Computed values

## WMoC2S2 [Cm], (010) surface, 5.6 Å film
DFT (LDA) results
nearest-neighbor distance averaged over all atoms: 1.894 Å
film thickness (nucleus to nucleus): 5.650 Å
shortest nearest-neighbor distance: 1.307 Å

## cubic Cd₄Te₃Se [P4̄3m]
DFT-r2SCAN results
mean atomic volume: 33.6 Å3/atom

## Ge3Si3N8 [Pm], Ce substituting for Si (site 2 of 3), 1 in 6
DFT-r2SCAN results
theoretical widest band gap in the vicinity of the Fermi level: 1.765 eV
theoretical gap between the highest occupied and lowest unoccupied levels: 1.765 eV

## HfWN2 [P-6m2]
PET-OMat-S (machine-learned potential) results
K0: 307 GPa

## rhombohedral Sn₃SSe₅ [R3], 2D form, layer count 2
PET-OMat-S+D3(BJ) (machine-learned potential) results
cleavage energy Ecl: 0.38 J/m²

## WMoSi4 [C2/m]
DFT-PBE results
unit cell dimension a: 8.512 Å
b-axis length: 3.226 Å
lattice parameter c: 6.451 Å
ρ_calc: 7.943 g/cm3
nearest-neighbor distance averaged over all atoms: 2.611 Å
angle β between the conventional lattice vectors a and c: 112.3 °

## tetragonal LiFeP [P4/nmm]
BLYP results
average DOS within approximately ±0.4 eV of the Fermi level: 0.559 states/eV per atom

## rhombohedral ZnSiN₂(112̄0) surface [R3m], t_film = 9.2 Å
DFT-PBE results
surface energy per unit area: 0.92 J/m²

## trigonal PdNi₂ [P3̄m1]
DFT-PBEsol results
enthalpy of formation: 0.08 eV per atom

## orpiment (As₂S₃) [P2₁/c], 2D form, layer count 2
rev-vdW-DF2 results
CBM depth below vacuum: 4.19 eV

## TaMoS₄, 2D form
DFT-PBE results
work function φ: 5.95 eV

## monoclinic HfWO₄(001) surface [P2₁/c], t_film = 7.7 Å
DFT-PBE results
CBM depth below vacuum: 3.64 eV

## monoclinic AgCu₄Al₅ [C2/m], neutral Cu monovacancy (11-fold site), 30 atoms per supercell
DFT-PBEsol results
average DOS within approximately ±0.4 eV of the Fermi level: 0.222 states/eV per atom

## trigonal WMoSe₂Te₂ [P3m1], neutral Se antisite on the Mo site, 24-atom supercell, referenced to the pure elements
DFT-r2SCAN results
remark: doubtful: it includes the strain energy of another functional's geometry
energy of formation: 4.44 eV

## trigonal CaZn₂Sb₂ [P3̄m1], Cu substitutional on Zn, 1 of 12 replaced
PET-OMat-S (machine-learned potential) results
substitution energy E_sub: 0.43 eV

## rhombohedral InGaZnO₄(112̄0) surface [R3m], t_film = 6.6 Å
TPSS results
IP: 6.31 eV